DFT results

| Formula | Space group | Case | Theory | Computed VBM–CBM gap [eV] | experimental value |
|---|---|---|---|---|---|
| ZnAuBa4 | P4/mmm, No. 123 | keeping the Ba4CuZn lattice | DFT-HSE06 | 0.00 | - |
| MoSnS2Se2 | P-6m2, No. 187 | - | optB86b-vdW | 0.00 | - |
| CrVO4-type TlPO4 | - | - | DFT-r2SCAN | 1.43 | - |
| Sn2Ge3Se6 | C2, No. 5 | - | SCAN+rVV10 | 0.00 | - |
| half-Heusler TiPtGe | F-43m | +0.75% uniaxial strain along [110] | DFT-PBEsol | 0.86 | - |
| ordered Ga0.75Al0.25P0.5Sb0.5 | R3m, No. 160 | keeping the Ga3AlP2As2 lattice | DFT-PBEsol | 0.00 | - |
| In2La4Ca2SO | I4/mmm, No. 139 | - | DFT-HSE06 | 0.00 | - |
| ScNiSi | P-62m | - | DFT-HSE06 | 0.00 | - |
| Al2InN3 | P-3m1, No. 164 | +3% uniaxial strain parallel to [1-100] | PBEsol+D3 | 2.22 | - |
| AlCo2FeC | P4/mmm, No. 123 | - | DFT-HSE06 | 0.00 | - |
| Nb5TaC3 | R3, No. 146 | - | DFT (LDA) | 0.00 | - |
| ordered Ba0.25Sr0.5Ca0.25O | Cmmm, No. 65 | - | DFT (LDA) | 2.61 | - |
| hexagonal CoMnGe | - | -1.5% uniaxial strain parallel to [11-20] | DFT-r2SCAN | 0.00 | - |
| wurtzite ZnS | - | +1.2% uniaxial strain parallel to [11-20] | WC | 2.01 | unstrained ZnS (2H, P63mc): band gap 3.91 eV (2 K, gap at Gamma) |
| PbSn3Mo2 | Fmm2, No. 42 | - | HSEsol | 0.00 | - |
| SnMo4PN2 | P-6m2, No. 187 | - | DFT-r2SCAN | 0.00 | - |
| ordered SrSe0.2S0.6Te0.2 | Cm, No. 8 | - | DFT-HSE06 | 3.03 | - |
| CaF2-type NiSi2 | - | +4.5% [110]/[001] shear strain | DFT (LDA) | 0.00 | - |
| ordered Zr2PSe1.5S0.5 | Pm, No. 6 | - | HSE06+D3(BJ) | 0.00 | - |
| Sr3Sc2O6 | I4/mmm | -2.4% biaxial strain in the (001) plane | vdW-DF3-opt1 | 2.47 | - |
| InIr2Zr | Pmmm, No. 47 | - | DFT (LDA) | 0.00 | - |
| Hf2ZrS6 | Cm | +2% uniaxial strain along [100], other dimensions held | r2SCAN0 | 2.72 | - |
| Ge3Se4O2 | P1, No. 1 | under biaxial strain of +1.2% in the (010) plane | DFT (LDA) | 1.11 | - |
| ordered Cd0.5Hg0.5Se | P3m1, No. 156 | - | SOGGA11 | 0.62 | - |
| KLi2P | Fm-3m | - | AM05 | 2.03 | - |
| Hg3Se2Te | P3m1, No. 156 | - | DFT-PBEsol | 0.00 | - |
| YCaNaF6 | P3, No. 143 | - | mBEEF | 8.63 | - |
| BeZnGe2As4 | I-4 | - | DFT-HSE06 | 1.29 | - |
| Ac2O3 | P-3m1, No. 164 | under an applied pressure of 16 GPa | DFT-PBEsol | 3.69 | - |
| Cd2MgS3 | P3m1, No. 156 | under biaxial strain of +3.6% in the (0001) plane | DFT-PBEsol | 1.30 | - |
| Bi2O2Se | I4/mmm, No. 139 | -1% uniaxial strain parallel to [100] | AM05 | 0.42 | - |
| Ag4Pt2GaGe | P-6m2 | - | DFT-HSE06 | 0.00 | - |